Crystal & Space group & Method & Resistivity times mean free path along worst axis [×10⁻¹⁶ Ω m²] \\
\hline
orthorhombic Mg$_3$Ag$_4$Ga & #71 & r2SCAN meta-GGA & 12.2 \\
Y4HfCo5 & P4/mmm & r2SCAN meta-GGA & 57.2 \\